When an isolated Au adatom on strained W(110) (in-plane ε_xx = ε_yy = −3%) is calculated with transition-state theory on PBEsol with r²SCAN+rVV10's prefactor (remark: not checked against measurements), the jump rate per path along the easiest diffusion direction at 25 °C is 2.6e+07 s⁻¹, the jump rate per path along the easiest diffusion direction at 100 °C is 1.9e+08 s⁻¹, the jump rate per path along the easiest diffusion direction at 250 °C is 1.8e+09 s⁻¹ and the jump rate per path along the easiest diffusion direction at 400 °C is 6.3e+09 s⁻¹.
We ran transition-state theory on r²SCAN+rVV10 on C/Ag(100) (single adatom) (remark: this method missed its lab check on barriers; the saddle lies beneath the surface; the prefactor is assumed, and may be tenfold off) and found that its jump rate per path along the easiest diffusion direction at 25 °C is 0.0015 s⁻¹, its jump rate per path along the easiest diffusion direction at 100 °C is 2.6 s⁻¹, its jump rate per path along the easiest diffusion direction at 250 °C is 14000 s⁻¹ and its jump rate per path along the easiest diffusion direction at 400 °C is 1.7e+06 s⁻¹.
When a single Au adatom on Mo(110) under 3% of biaxial compression is calculated with transition-state theory on RPBE with r²SCAN+rVV10's prefactor (remark: not checked against measurements; only a scale, as the barrier is under 3 kT), the jump rate per path along the easiest diffusion direction at 400 °C is 2.4e+10 s⁻¹.
When a single Bi adatom on unpassivated W-terminated WC(0001) is calculated with transition-state theory on rev-vdW-DF2 with r²SCAN+rVV10's prefactor (remark: the same calculation in r2SCAN+rVV10 missed its lab check on barriers), the jump rate per path along the easiest diffusion direction at 25 °C is 110000 s⁻¹, the jump rate per path along the easiest diffusion direction at 100 °C is 2.8e+06 s⁻¹, the jump rate per path along the easiest diffusion direction at 250 °C is 1.2e+08 s⁻¹ and the jump rate per path along the easiest diffusion direction at 400 °C is 9.1e+08 s⁻¹.
When a single Mo adatom on Ta-substituted Al(111) (Ta in 1/4 of the top layer) is calculated with transition-state theory on RPBE with r²SCAN+rVV10's prefactor (remark: not checked against measurements; the added element's arrangement is assumed), the jump rate per path along the easiest diffusion direction at 25 °C is 9.1e-07 s⁻¹, the jump rate per path along the easiest diffusion direction at 100 °C is 0.0061 s⁻¹, the jump rate per path along the easiest diffusion direction at 250 °C is 140 s⁻¹ and the jump rate per path along the easiest diffusion direction at 400 °C is 37000 s⁻¹.
We ran transition-state theory on r²SCAN+rVV10 on a single W adatom on Ga-substituted Cu(111) (Ga in 1/4 of the top layer) (remark: not checked against measurements; functionals disagree on its spin; the added element's arrangement is assumed) and found that its jump rate per path along the easiest diffusion direction at 25 °C is 9.8e+09 s⁻¹ and its jump rate per path along the easiest diffusion direction at 100 °C is 2.6e+10 s⁻¹.
We ran transition-state theory on PBEsol on a single Cu adatom on two layers of pseudomorphic Cu on Pt(111) (remark: not checked against measurements; a lower route may have been missed; it's partly embedded in the top layer; the added element's arrangement is assumed) and found that its jump rate per path along the easiest diffusion direction at 25 °C is 4.5e+09 s⁻¹, its jump rate per path along the easiest diffusion direction at 100 °C is 1.8e+10 s⁻¹, its jump rate per path along the easiest diffusion direction at 250 °C is 8.9e+10 s⁻¹ and its jump rate per path along the easiest diffusion direction at 400 °C is 2.2e+11 s⁻¹.
When a single W adatom on two layers of pseudomorphic Ir on Ru(0001) is calculated with transition-state theory on PBEsol with r²SCAN+rVV10's prefactor (remark: not checked against measurements; the added element's arrangement is assumed), the jump rate per path along the easiest diffusion direction at 25 °C is 4.5 s⁻¹, the jump rate per path along the easiest diffusion direction at 100 °C is 1100 s⁻¹, the jump rate per path along the easiest diffusion direction at 250 °C is 560000 s⁻¹ and the jump rate per path along the easiest diffusion direction at 400 °C is 1.8e+07 s⁻¹.
We ran transition-state theory on r²SCAN+rVV10 on an isolated Co adatom on clean β-Si3N4(0001) (remark: this method missed its lab check on barriers; the adatom is metastable, as it's lower once it enters or rearranges the surface; assumes that the spin changes freely along the path; the surface is metastable, as it has a lower form) and found that its jump rate per path along the easiest diffusion direction at 25 °C is 4.4e-09 s⁻¹, its jump rate per path along the easiest diffusion direction at 100 °C is 7.3e-05 s⁻¹, its jump rate per path along the easiest diffusion direction at 250 °C is 4.7 s⁻¹ and its jump rate per path along the easiest diffusion direction at 400 °C is 2200 s⁻¹.
When an isolated Nb adatom on the bare RuAl(110) surface is calculated with transition-state theory on RPBE with rev-vdW-DF2's prefactor (remark: the same calculation in r2SCAN+rVV10 missed its lab check on barriers), the jump rate per path along the easiest diffusion direction at 25 °C is 1.2e-10 s⁻¹, the jump rate per path along the easiest diffusion direction at 100 °C is 4e-06 s⁻¹, the jump rate per path along the easiest diffusion direction at 250 °C is 0.57 s⁻¹ and the jump rate per path along the easiest diffusion direction at 400 °C is 410 s⁻¹.
When S/Ir(100) (single adatom) is calculated with transition-state theory on r²SCAN+rVV10 (remark: this method missed its lab check on barriers), the jump rate per path along the easiest diffusion direction at 25 °C is 0.00029 s⁻¹, the jump rate per path along the easiest diffusion direction at 100 °C is 0.50 s⁻¹, the jump rate per path along the easiest diffusion direction at 250 °C is 2400 s⁻¹ and the jump rate per path along the easiest diffusion direction at 400 °C is 270000 s⁻¹.
When Cr/Au(111) (single adatom) is calculated with transition-state theory on RPBE with r²SCAN+rVV10's prefactor (remark: the same calculation in r2SCAN+rVV10 missed its lab check on barriers; only a scale, as the barrier is under 3 kT), the jump rate per path along the easiest diffusion direction at 25 °C is 3.7e+11 s⁻¹, the jump rate per path along the easiest diffusion direction at 100 °C is 5.3e+11 s⁻¹, the jump rate per path along the easiest diffusion direction at 250 °C is 7.9e+11 s⁻¹ and the jump rate per path along the easiest diffusion direction at 400 °C is 9.9e+11 s⁻¹.
When a single bismuth adatom on the chlorine-terminated (111) surface of silicon (one chlorine atom per top-layer atom) is calculated with transition-state theory on PBEsol (remark: the same calculation in r2SCAN+rVV10 missed its lab check on barriers; a barrier under about 0.01 eV isn't resolved; the adatom is metastable, as it's lower once it enters or rearranges the surface; the prefactor is assumed, and may be tenfold off; only a scale, as the barrier is under 3 kT), the jump rate per path along the easiest diffusion direction at 25 °C is 4.6e+12 s⁻¹, the jump rate per path along the easiest diffusion direction at 100 °C is 6.1e+12 s⁻¹, the jump rate per path along the easiest diffusion direction at 250 °C is 9.1e+12 s⁻¹ and the jump rate per path along the easiest diffusion direction at 400 °C is 1.2e+13 s⁻¹.
When Na/Fe(100) (single adatom) is calculated with transition-state theory on r²SCAN+rVV10 with RPBE's prefactor (remark: this method missed its lab check on barriers; only a scale, as the barrier is under 3 kT), the jump rate per path along the easiest diffusion direction at 25 °C is 1e+11 s⁻¹, the jump rate per path along the easiest diffusion direction at 100 °C is 1.8e+11 s⁻¹, the jump rate per path along the easiest diffusion direction at 250 °C is 3.4e+11 s⁻¹ and the jump rate per path along the easiest diffusion direction at 400 °C is 4.8e+11 s⁻¹.
When F/Nb(110) (single adatom) is calculated with transition-state theory on PBEsol with r²SCAN+rVV10's prefactor (remark: the same calculation in r2SCAN+rVV10 missed its lab check on barriers), the jump rate per path along the easiest diffusion direction at 25 °C is 9.7e+08 s⁻¹, the jump rate per path along the easiest diffusion direction at 100 °C is 5.2e+09 s⁻¹, the jump rate per path along the easiest diffusion direction at 250 °C is 3.5e+10 s⁻¹ and the jump rate per path along the easiest diffusion direction at 400 °C is 1e+11 s⁻¹.
When an isolated Si adatom on the bare RuO2(110) surface is calculated with transition-state theory on RPBE with rev-vdW-DF2's prefactor (remark: the same calculation in r2SCAN+rVV10 missed its lab check on barriers; the slab's magnetism may be an artefact), the jump rate per path along the easiest diffusion direction at 25 °C is 0.31 s⁻¹, the jump rate per path along the easiest diffusion direction at 100 °C is 130 s⁻¹, the jump rate per path along the easiest diffusion direction at 250 °C is 120000 s⁻¹ and the jump rate per path along the easiest diffusion direction at 400 °C is 5.4e+06 s⁻¹.
When an isolated Pd adatom on clean β-Mo2N(001) is calculated with transition-state theory on RPBE with rev-vdW-DF2's prefactor (remark: the same calculation in r2SCAN+rVV10 missed its lab check on barriers), the jump rate per path along the easiest diffusion direction at 25 °C is 4e-09 s⁻¹, the jump rate per path along the easiest diffusion direction at 100 °C is 6.3e-05 s⁻¹, the jump rate per path along the easiest diffusion direction at 250 °C is 3.8 s⁻¹ and the jump rate per path along the easiest diffusion direction at 400 °C is 1700 s⁻¹.
When a single silver adatom supported on monolayer HfSe2 in the 1T phase is calculated with transition-state theory on PBEsol with r²SCAN+rVV10's prefactor (remark: the same calculation in r2SCAN+rVV10 missed its lab check on barriers), the jump rate per path along the easiest diffusion direction at 25 °C is 7.7e+07 s⁻¹, the jump rate per path along the easiest diffusion direction at 100 °C is 5.7e+08 s⁻¹, the jump rate per path along the easiest diffusion direction at 250 °C is 5.6e+09 s⁻¹ and the jump rate per path along the easiest diffusion direction at 400 °C is 2e+10 s⁻¹.
When a single Ge adatom on bare AlN(10-10) is calculated with transition-state theory on HSE06//r²SCAN+rVV10 with r²SCAN+rVV10's prefactor (remark: the same calculation in r2SCAN+rVV10 missed its lab check on barriers; assumes that the spin changes freely along the path), the jump rate per path along the easiest diffusion direction at 25 °C is 1.1e+10 s⁻¹, the jump rate per path along the easiest diffusion direction at 100 °C is 3.4e+10 s⁻¹ and the jump rate per path along the easiest diffusion direction at 250 °C is 1.2e+11 s⁻¹.
We ran transition-state theory on RPBE with rev-vdW-DF2's prefactor on an isolated Zr atom adsorbed on the bare Ta termination of θ-TaN(0001) (remark: the same calculation in r2SCAN+rVV10 missed its lab check on barriers) and found that its jump rate per path along the easiest diffusion direction at 25 °C is 7.7e+08 s⁻¹, its jump rate per path along the easiest diffusion direction at 100 °C is 3.8e+09 s⁻¹, its jump rate per path along the easiest diffusion direction at 250 °C is 2.3e+10 s⁻¹ and its jump rate per path along the easiest diffusion direction at 400 °C is 6.2e+10 s⁻¹.